Computed values

With r²SCAN, we obtain for a pair made of a Ge vacancy and P incorporated on the Si sublattice in zincblende Si0.5Ge0.5 (modeled as an ordered alloy) (remark: P_Si–v_Ge(+1) can rearrange into a lower defect; P_Si–v_Ge(0) can rearrange into a lower defect; at or just beyond a band edge in HSE06) an E(+1/0) - E_VBM of -0.07 eV. Calculations on Sr on Ag's site in Ba4AgAuO6 in Cmcm with HSE06 (remark: further charges may be stable) yield an E(+1/−1) - E_VBM of 2.08 eV and an E_CBM - E(+1/−1) of 0.98 eV. Calculations on a pair made of Sn incorporated on the Ga sublattice and S incorporated on the O sublattice in monoclinic Ga2O3 with r²SCAN yield an E(+3/+1) - E_VBM of 0.25 eV. With r2SCAN+rVV10 with HSE06 band edges, we obtain for N on S's site in KNdS2 in R-3m (remark: further charges may be stable; 4f levels left out) an E(+2/0) - E_VBM of 0.90 eV, an E_CBM - E(+2/0) of 2.23 eV, an E(0/−1) - E_VBM of 0.94 eV and an E_CBM - E(0/−1) of 2.19 eV. With HSE06, we obtain for H at an interstitial site in Au3SbS3 in R3c, rhombohedral an E(+1/0) - E_VBM of 1.47 eV, an E_CBM - E(+1/0) of 0.53 eV, an E(0/−1) - E_VBM of 1.75 eV and an E_CBM - E(0/−1) of 0.26 eV. Calculations on O vacancy in Na2PdO2 in Immm with r2SCAN with HSE06 band edges yield an E(0/−1) - E_VBM of 2.34 eV and an E_CBM - E(0/−1) of 0.77 eV. With HSE06, we obtain for an Al antisite on the As site in Ca3Al2As4 in C2/c, monoclinic (Wyckoff site 8f, x = 0.11, y = 0.33, z = 0.48) an E(+2/+1) - E_VBM of 0.12 eV, an E_CBM - E(+2/+1) of 1.61 eV, an E(+1/0) - E_VBM of 0.46 eV, an E_CBM - E(+1/0) of 1.27 eV, an E(0/−1) - E_VBM of 0.58 eV and an E_CBM - E(0/−1) of 1.15 eV. Calculations on a Te vacancy in MoTe2 in P-6m2, hexagonal (2h position, fractional coordinates 1/3, 2/3, 0.06) with r2SCAN+rVV10 with HSE06 band edges yield an E(0/−1) - E_VBM of 0.85 eV, an E_CBM - E(0/−1) of 0.43 eV, an E(−1/−2) - E_VBM of 1.07 eV and an E_CBM - E(−1/−2) of 0.20 eV.